r2SCAN+rVV10 gives amorphous GeTeSe (atomic ratio Ge:Te:Se = 47:22:31) (remark: a learned potential made the glass; its conductivities tend to be high) a k<sub>min</sub>(300 K) in the Cahill-Pohl model of 0.33 W/(m·K), a Cahill-Pohl lower limit to the thermal conductivity at high T of 0.34 W/(m·K), a longitudinal wave velocity of 2.70 km/s and a v<sub>T</sub> of 1.50 km/s. r2SCAN+rVV10 predicts that amorphous InS (atomic ratio In:S = 15:85) (remark: a learned potential made the glass; its conductivities tend to be high) has a k<sub>min</sub>(300 K) in the Cahill-Pohl model of 0.33 W/(m·K), a Cahill-Pohl lower limit to the thermal conductivity at high T of 0.34 W/(m·K), a longitudinal wave velocity of 2.65 km/s and a v<sub>T</sub> of 1.40 km/s. r2SCAN+rVV10 gives amorphous GeSbTeSe (atomic ratio Ge:Sb:Te:Se = 22:22:32:24) (remark: a learned potential made the glass; its conductivities tend to be high) a k<sub>min</sub>(300 K) in the Cahill-Pohl model of 0.26 W/(m·K), a Cahill-Pohl lower limit to the thermal conductivity at high T of 0.26 W/(m·K), a longitudinal wave velocity of 2.28 km/s and a v<sub>T</sub> of 1.21 km/s. r2SCAN+rVV10 predicts that amorphous Ta–Hf–Sr–Zr–O (13.7 at.% Ta, 9.8 at.% Hf, 4.9 at.% Sr, 4.2 at.% Zr and 67.3 at.% O) (remark: a learned potential made the glass) has a k<sub>min</sub>(300 K) in the Cahill-Pohl model of 0.81 W/(m·K), a Cahill-Pohl lower limit to the thermal conductivity at high T of 0.88 W/(m·K), a longitudinal wave velocity of 4.32 km/s and a v<sub>T</sub> of 2.34 km/s. r2SCAN+rVV10 predicts that amorphous BCN (atomic ratio B:C:N = 45:10:45, density 1.925 g/cm³) (remark: a learned potential made the glass) has a k<sub>min</sub>(300 K) in the Cahill-Pohl model of 1.6 W/(m·K), a Cahill-Pohl lower limit to the thermal conductivity at high T of 2.3 W/(m·K), a longitudinal wave velocity of 9.56 km/s and a v<sub>T</sub> of 5.42 km/s. r2SCAN+rVV10 gives amorphous Si–Ca–O (20.3 at.% Si, 19.5 at.% Ca and 60.2 at.% O) (remark: a learned potential made the glass) a k<sub>min</sub>(300 K) in the Cahill-Pohl model of 1.0 W/(m·K), a Cahill-Pohl lower limit to the thermal conductivity at high T of 1.2 W/(m·K), a longitudinal wave velocity of 5.87 km/s and a v<sub>T</sub> of 3.12 km/s. r2SCAN+rVV10 gives amorphous Al47Si35Ti11Ba7 oxide (remark: a learned potential made the glass) a k<sub>min</sub>(300 K) in the Cahill-Pohl model of 1.1 W/(m·K), a Cahill-Pohl lower limit to the thermal conductivity at high T of 1.3 W/(m·K), a longitudinal wave velocity of 6.03 km/s and a v<sub>T</sub> of 3.43 km/s. r2SCAN+rVV10 gives amorphous Al72Zr28 oxide (remark: a learned potential made the glass) a k<sub>min</sub>(300 K) in the Cahill-Pohl model of 1.3 W/(m·K), a Cahill-Pohl lower limit to the thermal conductivity at high T of 1.6 W/(m·K), a longitudinal wave velocity of 7.14 km/s and a v<sub>T</sub> of 3.84 km/s. r2SCAN+rVV10 gives amorphous Hf–Ti–Zr–Sc–O (16.7 at.% Hf, 7.8 at.% Ti, 5.4 at.% Zr, 4.1 at.% Sc and 66 at.% O) (remark: a learned potential made the glass) a k<sub>min</sub>(300 K) in the Cahill-Pohl model of 1.0 W/(m·K), a Cahill-Pohl lower limit to the thermal conductivity at high T of 1.1 W/(m·K), a longitudinal wave velocity of 5.25 km/s and a v<sub>T</sub> of 2.75 km/s. r2SCAN+rVV10 predicts that amorphous B–Al–O (26 at.% B, 14 at.% Al and 60 at.% O) (remark: a learned potential made the glass) has a k<sub>min</sub>(300 K) in the Cahill-Pohl model of 1.1 W/(m·K), a Cahill-Pohl lower limit to the thermal conductivity at high T of 1.3 W/(m·K), a longitudinal wave velocity of 5.56 km/s and a v<sub>T</sub> of 3.18 km/s. r2SCAN+rVV10 predicts that amorphous Lu<sub>2</sub>O<sub>3</sub> (remark: a learned potential made the glass) has a k<sub>min</sub>(300 K) in the Cahill-Pohl model of 0.77 W/(m·K), a Cahill-Pohl lower limit to the thermal conductivity at high T of 0.84 W/(m·K), a longitudinal wave velocity of 4.31 km/s and a v<sub>T</sub> of 2.27 km/s. r2SCAN+rVV10 predicts that amorphous Al–Ba–Si–Sr–O–N (23 at.% Al, 10.6 at.% Ba, 6.8 at.% Si, 2.1 at.% Sr, 50.5 at.% O and 6.9 at.% N) (remark: a learned potential made the glass) has a k<sub>min</sub>(300 K) in the Cahill-Pohl model of 0.89 W/(m·K), a Cahill-Pohl lower limit to the thermal conductivity at high T of 1.0 W/(m·K), a longitudinal wave velocity of 5.27 km/s and a v<sub>T</sub> of 2.81 km/s. r2SCAN+rVV10 predicts that amorphous Hf–Sr–O (24.2 at.% Hf, 13.6 at.% Sr and 62.1 at.% O) (remark: a learned potential made the glass) has a k<sub>min</sub>(300 K) in the Cahill-Pohl model of 0.77 W/(m·K), a Cahill-Pohl lower limit to the thermal conductivity at high T of 0.83 W/(m·K), a longitudinal wave velocity of 4.36 km/s and a v<sub>T</sub> of 2.27 km/s. r2SCAN+rVV10 predicts that amorphous Ta–Si–Ga–O (21.3 at.% Ta, 7.2 at.% Si, 1.5 at.% Ga and 70 at.% O) (remark: a learned potential made the glass) has a k<sub>min</sub>(300 K) in the Cahill-Pohl model of 0.72 W/(m·K), a Cahill-Pohl lower limit to the thermal conductivity at high T of 0.77 W/(m·K), a longitudinal wave velocity of 3.83 km/s and a v<sub>T</sub> of 2.15 km/s. r2SCAN+rVV10 gives amorphous Zr–Ta–O (20.5 at.% Zr, 11 at.% Ta and 68.5 at.% O) (remark: a learned potential made the glass) a k<sub>min</sub>(300 K) in the Cahill-Pohl model of 0.97 W/(m·K), a Cahill-Pohl lower limit to the thermal conductivity at high T of 1.1 W/(m·K), a longitudinal wave velocity of 5.20 km/s and a v<sub>T</sub> of 2.73 km/s. r2SCAN+rVV10 predicts that amorphous SiN:H (41 at.% Si, 21 at.% N and 38 at.% H, density 2.170 g/cm³) (remark: a learned potential made the glass) has a k<sub>min</sub>(300 K) in the Cahill-Pohl model of 1.3 W/(m·K), a Cahill-Pohl lower limit to the thermal conductivity at high T of 1.7 W/(m·K), a longitudinal wave velocity of 7.13 km/s and a v<sub>T</sub> of 4.04 km/s. r2SCAN+rVV10 predicts that amorphous Si–K–Na–O (22.2 at.% Si, 12.9 at.% K, 9.3 at.% Na and 55.6 at.% O) (remark: a learned potential made the glass) has a k<sub>min</sub>(300 K) in the Cahill-Pohl model of 0.80 W/(m·K), a Cahill-Pohl lower limit to the thermal conductivity at high T of 0.87 W/(m·K), a longitudinal wave velocity of 4.66 km/s and a v<sub>T</sub> of 2.58 km/s. r2SCAN+rVV10 gives amorphous BCN (atomic ratio B:C:N = 25:65:10, density 2.802 g/cm³) (remark: a learned potential made the glass) a k<sub>min</sub>(300 K) in the Cahill-Pohl model of 1.9 W/(m·K), a Cahill-Pohl lower limit to the thermal conductivity at high T of 4.5 W/(m·K), a longitudinal wave velocity of 13.5 km/s and a v<sub>T</sub> of 8.05 km/s. r2SCAN+rVV10 gives amorphous Si–Ti–O (31 at.% Si, 2.3 at.% Ti and 66.7 at.% O) (remark: a learned potential made the glass; the cells have voids) a k<sub>min</sub>(300 K) in the Cahill-Pohl model of 1.0 W/(m·K), a Cahill-Pohl lower limit to the thermal conductivity at high T of 1.2 W/(m·K), a longitudinal wave velocity of 5.77 km/s and a v<sub>T</sub> of 3.51 km/s. r2SCAN+rVV10 gives amorphous Ga–Si–W–O (16.9 at.% Ga, 10.2 at.% Si, 6.8 at.% W and 66.1 at.% O) (remark: a learned potential made the glass) a k<sub>min</sub>(300 K) in the Cahill-Pohl model of 0.74 W/(m·K), a Cahill-Pohl lower limit to the thermal conductivity at high T of 0.80 W/(m·K), a longitudinal wave velocity of 3.99 km/s and a v<sub>T</sub> of 2.27 km/s. r2SCAN+rVV10 predicts that amorphous Zn–In–Sn–O (20.6 at.% Zn, 16.8 at.% In, 5.6 at.% Sn and 57 at.% O) (remark: a learned potential made the glass) has a k<sub>min</sub>(300 K) in the Cahill-Pohl model of 0.93 W/(m·K), a Cahill-Pohl lower limit to the thermal conductivity at high T of 1.0 W/(m·K), a longitudinal wave velocity of 5.13 km/s and a v<sub>T</sub> of 2.52 km/s. r2SCAN+rVV10 predicts that amorphous SnAsTe (atomic ratio Sn:As:Te = 11:14:75) (remark: a learned potential made the glass; its conductivities tend to be high) has a k<sub>min</sub>(300 K) in the Cahill-Pohl model of 0.24 W/(m·K), a Cahill-Pohl lower limit to the thermal conductivity at high T of 0.24 W/(m·K), a longitudinal wave velocity of 2.22 km/s and a v<sub>T</sub> of 1.17 km/s. r2SCAN+rVV10 gives amorphous SiN:H (57 at.% Si, 13 at.% N and 30 at.% H, density 2.088 g/cm³) (remark: a learned potential made the glass) a k<sub>min</sub>(300 K) in the Cahill-Pohl model of 1.1 W/(m·K), a Cahill-Pohl lower limit to the thermal conductivity at high T of 1.4 W/(m·K), a longitudinal wave velocity of 6.78 km/s and a v<sub>T</sub> of 3.89 km/s. r2SCAN+rVV10 predicts that amorphous Zr–Ta–Ti–Al–O (16.5 at.% Zr, 6.3 at.% Ta, 5.6 at.% Ti, 4.6 at.% Al and 66.9 at.% O) (remark: a learned potential made the glass) has a k<sub>min</sub>(300 K) in the Cahill-Pohl model of 1.1 W/(m·K), a Cahill-Pohl lower limit to the thermal conductivity at high T of 1.2 W/(m·K), a longitudinal wave velocity of 5.65 km/s and a v<sub>T</sub> of 2.97 km/s.